r2SCAN with a full core hole predicts that an O atom (neighbours Ga at 1.84 Å (which has 4 O), Zn at 1.96 Å (4 O), In at 2.16 Å (5 O), Zn at 2.18 Å (5 O)) in low-density non-crystalline InGaZnO4 (mass density 5.53 g/cm³) (sample 6, generated by quenching, no defect introduced, smeared by 1 eV, energy axis anchored to the peak position measured for ZnO) (remark: not checked against measurements; a learned potential made the glass) has a peak cross-section of the O K-edge absorption (1st of 2 peaks) of 1.21 Mb and a peak cross-section of the O K-edge absorption (2nd of 2 peaks) of 0.43 Mb.